Formula; Space group; System; Theory; Remark; Result
dinickel silicide; Pnma; dissolved W, element-rich limits at μi = μi(pure element) or where a vacancy formation energy reaches zero, other compounds neglected; r2SCAN meta-GGA; this method missed its lab check; "equilibrium activation energy of diffusion by Ni vacancies, from its most stable site (Ni-rich) 3.01 eV; equilibrium activation energy of diffusion by Ni vacancies, from its most stable site (Si-rich) 2.02 eV"
aluminium arsenide; F-43m; Mn on Al's site at the As core of the perfect 60° dislocation, Burgers vector 1/2⟨110⟩, line along ⟨110⟩, glide plane (111), core structure: glide set, with a 5/7 ring and a single period, one defect per 16.1 Å of line; HSE06 on r2SCAN geometries; "the same calculation in r2SCAN missed its lab check in Si; includes the potential of a charged line, which depends on the cell"; "binding energy to the dislocation (positive if they attract, Fermi level at mid-gap, charge +1 at the core and -1 in the bulk) 0.51 eV; binding energy to the dislocation (positive if they attract, charge +1) 2.22 eV; binding energy to the dislocation (positive if they attract, charge -1) 0.48 eV"
the gas-phase reaction Hf(MeCp)2(CH3)2 + cyclo[OSiH2OSiH2OSiH2] → Hf(OSiH2OSiH2OSiH2(cyclo[C(CH3)CHCHCHCH]))(MeCp)(CH3)2; -; "second reactant: a molecular model of a siloxane ring of three Si; surface modeled: silica"; PBE0-D3(BJ)//ωB97X-D3(BJ); "not checked against measurements; another of the model's groups binds in the highest saddle, which may lie too low"; activation enthalpy at 298 K (from separated reactants, singlet path) 175.0 kJ/mol
reactant complex of the gas-phase abstraction Cu(P(CH3)3)Cp + OH → Cu(P(CH2)(CH3)2)Cp + H2O; -; spin multiplicity 2; r2SCAN-D4//ωB97X-D3(BJ); not checked against measurements; enthalpy at 298 K relative to the separated reactants -182.6 kJ/mol
isolated In adatom on Ag(111) at an A step (square microfacet); -; -; DFT (PBEsol); the same calculation in r2SCAN+rVV10 missed its lab check on barriers; "hopping barrier on the upper terrace 0.049 eV; hopping barrier along the step's foot 0.230 eV; barrier for descending the step by a hop, from its upper edge 0.290 eV; Ehrlich-Schwoebel barrier by a hop (descent saddle less terrace saddle) 0.256 eV; barrier for descending the step by exchange, from its upper edge 0.232 eV; Ehrlich-Schwoebel barrier by exchange (descent saddle less terrace saddle) 0.199 eV"
gas-phase dissociative ionization e⁻ + Hnacnac → CH3NHCCHC(CH3)NCH3⁺ + CH3 + 2 e⁻; -; parent molecule: N,N'-dimethyl-2,4-pentanediimine (enamine); CCSD(T)//ωB97X-D3(BJ); -; thermochemical threshold energy at 0 K 10.10 eV
gas-phase ligand-exchange reaction CuCl + Ga(CH3)3 → Cu(CH3) + Ga(CH3)2Cl; -; -; PW6B95-D3(BJ)//ωB97X-D3(BJ); not checked against measurements; reaction enthalpy at 298 K -12.0 kJ/mol
otherwise H-covered (0001) surface of 4H-SiC; -; reaction H(g) + SiH3* → SiH2* + H2(g) (abstraction by a radical) at a surface Si atom, neighbouring Si atom carrying H, lateral cell area 0.98 nm²; ωB97M-V//r2SCAN+rVV10; "r2SCAN+rVV10 missed its lab check on barriers; no saddle was found"; overall barrier (largest rise from any state to a later one, desorption included) 0.05 eV